Computed values

At the PBE0-D3(BJ) on r²SCAN+rVV10 geometries level, the reaction Si-O + H2O → Si-OH + H-O of one molecule with one Si-O bond in Si2N2O in non-crystalline form (at a typical Si–O–Si linkage of 122°, breaking bond 1.61 Å, target Si bonded to 3 O and 1 N, leaving O to 2 Si) (remark: the same calculation in r2SCAN+rVV10 missed its lab check on reaction energies; a learned potential made the glass; other bonds change too; the attacked bond doesn't fully break) shows a ΔE_rxn (vs. free molecule + empty glass, negative = favourable) of 1.48 eV.
At the rev-vdW-DF2 level, decomposition of adsorbed CCC to adsorbed C2 and adsorbed atomic carbon on the Mo(321) surface (remark: not checked against measurements) shows an energy of reaction with all species adsorbed separately of -0.41 eV.
According to optB88-vdW//rev-vdW-DF2, the reaction (Cp)* → cyclo[CCHCHCHCH]* + H* on N/Ti-terminated TiN(100) (remark: not checked against measurements) has an energy of reaction with all species adsorbed separately of 1.56 eV.
At the rev-vdW-DF2 on r²SCAN+rVV10 geometries level, the reaction Hf-O + CH3OH → Hf-OCH3 + H-O of one molecule with one Hf-O bond in HfO2 in non-crystalline form (averaged over 3 representative bonds) (remark: the same calculation in r2SCAN+rVV10 missed its lab check on reaction energies; a learned potential made the glass; the search is unsure in glasses with a metal; many such bonds gave no path; at some sites the attacked bond doesn't fully break) shows a ΔE_rxn (vs. free molecule + empty glass, negative = favourable) of 3.44 eV.
According to RPBE//r²SCAN+rVV10, the etch step (*Ge)2(*GeCl)GeCl + Cl(g) → (*Ge)(*GeCl)GeCl2 + *Ge• (Cl• breaking the Ge-Ge back bond) on Ge(100)-(2×1) passivated with one Cl per dimer atom (two per dimer) (in-plane supercell area: 1.28 nm2) (remark: not checked against measurements; its electronic state is in doubt; without the halogen atom's spin-orbit coupling) has a best-site reaction energy, ΔEr, with the separated reactants as the zero of energy of -0.89 eV.
According to rev-vdW-DF2, the elementary step SiH3OC(CH3)(CHC(CH3)(O))(ads) → acac(ads) + SiH3(ads) on the Ni(111) surface (acac: acetylacetonate) (remark: not checked against measurements; a lower, chelated state may have been missed) has an energy of reaction with all species adsorbed separately of -1.78 eV.
At the HSE06-D3(BJ)//r²SCAN+rVV10 level, the reaction O-H* + TiCl4 → O-TiCl3* + HCl at a full inhibitor layer of bis(dimethylamino)dimethylsilane (bound by SiMe2(NMe2)2 + H* → SiC4H12N* + C2H7N; 2.1 per nm²), less one molecule per cell, on amorphous SiO2 surface with an OH density of 4.1 nm⁻² (1.45 nm² periodic slab model) (remark: not checked against measurements; one patch of a glass that a learned potential made; the reference layer relaxed to a lower form; the slab has a lower form) shows a reaction energy before product desorption, relative to the separated reactants of -0.17 eV and a ΔE, separated reactants → separated products of 0.05 eV.
According to optB88-vdW//rev-vdW-DF2, CH3NCH* decomposition to CH3NC* + H* on the Si termination of C49-TiSi2(021) in the a < c < b cell setting (remark: not checked against measurements) has an energy of reaction with all species adsorbed separately of 0.31 eV.
According to RPBE//rev-vdW-DF2, the reaction ZrI2* + H* → ZrI* + HI* on Si-terminated ZrSi2(021) (axes c < a < b) (remark: this method puts whole depositions too far uphill) has an energy of reaction with all species adsorbed separately of 1.73 eV.
According to RPBE//rev-vdW-DF2, the dissociation of SiCl2* into SiCl* and Cl* on the Si-terminated TiSi(210) surface (lattice parameters b < c < a) (remark: not checked against measurements) has an energy of reaction with all species adsorbed separately of -0.08 eV.
At the optB88-vdW//rev-vdW-DF2 level, the reaction RuCl4* + Al* → RuCl3* + AlCl* on the Ru(0001) surface (remark: this method puts whole depositions too far uphill) shows an energy of reaction with all species adsorbed separately of -0.23 eV.
At the rev-vdW-DF2 level, the reaction SiCl3CH3* → SiCl2CH3* + Cl* on Si-terminated tetragonal MoSi2(112) (remark: not checked against measurements) shows an energy of reaction with all species adsorbed separately of -1.26 eV.
At the RPBE//rev-vdW-DF2 level, the reaction Co(CH2CHCH2)(CO)3* → Co(CH2CHCH)(CO)3* + H* on Co/Si-terminated CoSi(100) (remark: this method puts whole depositions too far uphill) shows an energy of reaction with all species adsorbed separately of -0.19 eV.
At the RPBE//r²SCAN+rVV10 level, the reaction O-H* + O-Hf(NMe2)3* → (O)2Hf(NMe2)2* + HNMe2 (later ligand exchange; following O-H* + Hf(NMe2)4 → O-Hf(NMe2)3* + HNMe2; the grafted Hf is bonded to two O and one OH of the surface) on hydroxylated monoclinic ZrO2(001) with 7.5×10¹⁴ cm⁻² bridging OH groups (1.07 nm² simulation cell) (remark: not checked against measurements) shows a reaction energy to separated products at the most favorable site found of -0.66 eV.
According to rev-vdW-DF2, the reaction Ta((CH3)3CN)(N(CH3)2)3(NH)* + H* → Ta((CH3)3CN)(N(CH3)2)2(NH)* + HN(CH3)2* on N-terminated ε-TaN(10-11) (remark: this method puts whole depositions too far uphill) has an energy of reaction with all species adsorbed separately of -0.55 eV.
According to rev-vdW-DF2//r²SCAN+rVV10, the etch step ClF3(g) → ClF (near the surface, with no covalent bond to it) + 2 F (each on 1 Si) (ClF3 breaking its Cl-F bond) on (100)-oriented silicon with a bare surface of tilted dimers in p(2×2) periodicity (lateral cell size: 1.18 nm²) (remark: not checked against measurements) has an E_rxn (product minus isolated reactants) of -7.57 eV.